Calculations on an O atom (neighbours In at 2.10 Å (which has 5 O), In at 2.20 Å (6 O), In at 2.24 Å (6 O), In at 2.25 Å (6 O); 2.66 Å from the defect) at interstitial H (charge -1; as H on metal; nearest metals Zn at 1.7 Å, In at 2.3 Å, In at 2.4 Å, In at 2.5 Å and In at 3.0 Å) in amorphous indium gallium zinc oxide with an atomic ratio of In:Ga:Zn = 4:1:1 with r²SCAN (remark: such values missed their lab check; a learned potential made the glass; usually not the lowest form at this charge; includes a lasting rearrangement of the glass) yield a ¹⁷O quadrupolar coupling constant C_Q of -2.38 MHz and an electric field gradient asymmetry parameter of 0.31.
With optB86b-vdW, we obtain for a pair of identically oriented InSe monolayers undergoing interlayer slip from AbbA BccB to AbbA CaaC stacking (at 4 GPa vertical pressure, sites listed from the bottom up, capitals for anions) (remark: not checked against measurements; sensitive to the choice of valence shells) a shear-type domain boundary energy (Frenkel-Kontorova) of 1.129 eV/nm, a tensile domain-wall energy per unit length in the FK model of 1.872 eV/nm and a tensile domain wall width (Frenkel-Kontorova model) of 3.04 nm.
Calculations on Mo(CO)6 adsorbed on a full inhibitor layer of trichloro(propyl)silane (bound by Si(nPr)Cl3 → SiC3H7* + 3 Cl*; 1.3 per nm²), less one molecule per cell, on W (110), bare (slab cell with a surface area of 1.48 nm²) with transition-state theory on rev-vdW-DF2//r2SCAN+rVV10 (remark: not checked against measurements; the adsorbed molecule has taken so much charge that it has all but reacted; with estimated vibrations) yield an Arrhenius activation energy for molecular desorption (250 °C) of 4.92 eV, a 150 °C rate constant for desorption as the intact molecule, as log10(k/s⁻¹) of -39.1, a 250 °C rate constant for desorption as the intact molecule, as log10(k/s⁻¹) of -27.9 and a 350 °C rate constant for desorption as the intact molecule, as log10(k/s⁻¹) of -20.3.
Calculations on the 180° domain wall on (11-20) in wurtzite AlP (the armchair inversion boundary, at -3% biaxial strain across the polar axis) with r2SCAN+rVV10 (remark: not checked against measurements) yield a σ_DW of 306.1 mJ/m², a domain-wall motion barrier per unit wall area of 294.3 mJ/m² and a polarisation change across the domain wall of 198.1 μC/cm².
With PBEsol + Boltzmann transport with a constant relaxation time, we obtain for NaTl-type LiZn (Fd-3m) (r2SCAN structure) (remark: the same calculation in r2SCAN missed its lab check on Hall coefficients for a constant mean free path) a normal Hall coefficient at 295 K (low field, negative for n-type conduction) of 0.935 ×10⁻¹⁰ m³/C.
With rev-vdW-DF2, we obtain for EtI adsorbed on bare Co(0001) (molecularly adsorbed at 1.19 per nm²) (remark: the same calculation in r2SCAN+rVV10 missed its lab check; at best metastable, as a reacted form is lower in r2SCAN+rVV10) an energy of adsorption, negative when adsorption is favorable of -1.06 eV.
Calculations on the hop of a single Rh impurity into an adjacent Ru vacancy in elemental ruthenium (P6_3/mmc, #194) (jump vector (1, 1, 0) in fractional coordinates, jump length 2.7 Å) with PBEsol (remark: not checked against measurements) yield a saddle-point energy relative to the initial state of 2.32 eV.
With optB88-vdW//rev-vdW-DF2, we obtain for Al(CH3)2Cp adsorbed on Al/Rh-terminated RhAl(110) (remark: the same calculation in rev-vdW-DF2 missed its lab check) a formation energy (against Al(CH3)2Cp(g)) of -2.16 eV and an E_form (ref. Al(s), CH4(g), H2(g)) of 4.68 eV.